Computed values

formula; space group; system; method; remark; result
HfO2; Pca21; Mg on Hf's site next to N on O's site, charge +2, spin 1/2, on the O site with 3 Hf at a mean 2.10 Å, about C1 symmetry, nucleus: Hf with 6 O at 2.05 to 2.22 Å and 1 N at 2.31 Å, 2.31 Å from the atom with the most spin; DD-PBE0 on HSE06 geometries; the electron may be partly the host's own; net spin on the atom (in its Voronoi cell) 0.006 electrons
4H-carborundum; P63mc; (Cl_C–B_C) defect complex, 4H polytype, charge -1, spin 1/2, on the hexagonal site of C and the quasi-cubic site of C, about C1 symmetry, nucleus: Si with 4 C at 1.88 to 1.90 Å and 1 Si at 2.65 Å, 2.65 Å from the atom with the most spin; HSE06; -; "net spin on the atom (in its Voronoi cell) 0.058 electrons; net s spin on the atom (in its PAW sphere) 0.003 electrons; net p spin on the atom (in its PAW sphere) 0.002 electrons; net d spin on the atom (in its PAW sphere) 0.014 electrons"